r²SCAN run on Hf4NbIr3 in I4/mmm, tetragonal finished: elastic stiffness constant C11 = 311 GPa, elastic stiffness constant C12 = 157 GPa, elastic stiffness constant C13 = 136 GPa, elastic stiffness constant C33 = 334 GPa, elastic stiffness constant C44 = 73.4 GPa, elastic stiffness constant C66 = 64.1 GPa
r2SCAN+rVV10 run on C24H30Ho2O18P6 in P-1 finished: elastic stiffness constant C44 = 13.7 GPa, elastic stiffness constant C55 = 8.8 GPa, elastic stiffness constant C66 = 8.2 GPa, elastic stiffness constant C14 = -0.3 GPa, elastic stiffness constant C15 = 4.1 GPa, elastic stiffness constant C16 = -1.2 GPa